Computed values

## NiScTe (Pnma, #62)
r²SCAN results
shear modulus of elasticity: 31 GPa
Young's modulus of elasticity: 85 GPa

## RbTlPbO2 (C2/m, #12)
r2SCAN+rVV10 results
shear modulus of elasticity: 16 GPa
Young's modulus of elasticity: 41 GPa

## Ti2ON (I4_1/amd, #141)
r²SCAN results
shear modulus of elasticity: 93.5 GPa
Young's modulus of elasticity: 248 GPa

## KBi2CuS4 (Cmc2_1, #36)
r2SCAN+rVV10 results
shear modulus of elasticity: 23 GPa
Young's modulus of elasticity: 57 GPa

## CaCdBi2 (I4/mmm)
r²SCAN results
shear modulus of elasticity: 21 GPa
Young's modulus of elasticity: 52 GPa

## Tl3NbS4 (I-43m, #217)
r2SCAN+rVV10 results
shear modulus of elasticity: 7 GPa
Young's modulus of elasticity: 19 GPa

## HgCmF5 (P6_3/mmc, #194)
r²SCAN results
shear modulus of elasticity: 32 GPa
Young's modulus of elasticity: 87 GPa

## LiLaAl3 (I4mm)
r²SCAN results
shear modulus of elasticity: 42 GPa
Young's modulus of elasticity: 102 GPa